Q: What does GGA-PBE give for a sheet of Ge2 S1 Se1?
A: The ionization potential is 4.69 eV.